- Ta$_{2}$V$_{2}$C$_{3}$ (C2/m): revTPSS formation energy from the elements -0.68 eV per atom
- SrMg$_{8}$Ga$_{4}$ (I4/mmm): DFT (r2SCAN) formation energy from the elements -0.18 eV per atom
- ZrTi2N4 (Fd-3m): DFT (r2SCAN) formation energy from the elements -1.62 eV per atom
- La$_{2}$O$_{2}$(SO$_{4}$) (C2/c): hybrid DFT (HSE06) formation energy from the elements -2.84 eV per atom